WC run on CdTa2 [Fmmm, no. 69] finished: N(E) within ~0.2 eV of E_F = 0.714 states/eV per atom, average v_F = 4.474 10⁵ m/s